First-principles data

An O atom (bonded to 2 In and 2 Zn at 1.91 to 2.27 Å) in amorphous InGaZnO₄ with a low mass density of 5.53 g cm⁻³ (melt-quench model no. 4, without defects) was studied in HSE06 on r²SCAN geometries (remark: such values missed their lab check; a learned potential made the glass), where its C_Q (e²qQ/h) of ¹⁷O equals 3.64 MHz.